Ba2CuAuO4 (P4/mmm) / r2SCAN meta-GGA (remark: doubtful) / density of electronic states g(E) within roughly 0.4 eV on either side of the Fermi level 0.508 states/eV per atom
CV2 (P-3m1), tin incorporated on the vanadium sublattice, 16.7% Sn / HSE06 hybrid DFT (remark: doubtful: the average over energy may be far from the value at the Fermi level itself, and can even change the other way) / density of electronic states g(E) within roughly 0.4 eV on either side of the Fermi level 0.370 states/eV per atom
tetragonal MnV2O4 (I41/amd), titanium incorporated on the vanadium sublattice, 1 in 8 / r2SCAN meta-GGA (remark: not the ground state; doubtful: the cells may differ in a second way, such as a distortion that only some of them made, so their differences needn't come from the stated change) / density of electronic states g(E) within roughly 0.4 eV on either side of the Fermi level 0.302 states/eV per atom
Mg3Zn8Sn (P3m1), neutral tin-on-magnesium antisite (next to 3 Mg, 1 Sn and 12 Zn), 36-atom cell / DFT-LDA / density of electronic states g(E) within roughly 0.4 eV on either side of the Fermi level 0.294 states/eV per atom
CaZnSi (P63/mmc), neutral zinc-on-calcium antisite, 24-atom cell / DFT-LDA / density of electronic states g(E) within roughly 0.4 eV on either side of the Fermi level 0.227 states/eV per atom
Mn2Pt5Zn (Pbam) / DFT (PBEsol) / density of electronic states g(E) within roughly 0.4 eV on either side of the Fermi level 0.517 states/eV per atom / spin polarization near the Fermi level 51.75 % / modulus of rigidity (Hill average) 89.78 GPa / E_VRH 237.6 GPa / largest local magnetic moment (spin contribution) 3.795 Bohr magnetons / Poisson's ratio from the Hill-averaged bulk and shear moduli 0.324
Zr2RhPt3Si4 (P-4m2), neutral Si vacancy (site 3 of 3), 40-atom cell / r2SCAN meta-GGA / density of electronic states g(E) within roughly 0.4 eV on either side of the Fermi level 0.324 states/eV per atom
La2H5 (I41/amd) / mBEEF / density of electronic states g(E) within roughly 0.4 eV on either side of the Fermi level 0.179 states/eV per atom
ScGeSb (P4/nmm) / DFT (PBEsol) (remark: doubtful) / density of electronic states g(E) within roughly 0.4 eV on either side of the Fermi level 0.662 states/eV per atom
MgLaPd2Ga (I-4m2), silicon incorporated on the gallium sublattice, 1 in 5 / HSE06 hybrid DFT / density of electronic states g(E) within roughly 0.4 eV on either side of the Fermi level 0.489 states/eV per atom
ordered YCu2Ga0.5Al1.5 (C222), silicon incorporated on the aluminum sublattice (4-fold site), 1 in 9 / HSE06 hybrid DFT / density of electronic states g(E) within roughly 0.4 eV on either side of the Fermi level 0.387 states/eV per atom
K2TiSnO6 (P4mm) / DFT-LDA / density of electronic states g(E) within roughly 0.4 eV on either side of the Fermi level 0.926 states/eV per atom / largest local magnetic moment (spin contribution) 0.000 Bohr magnetons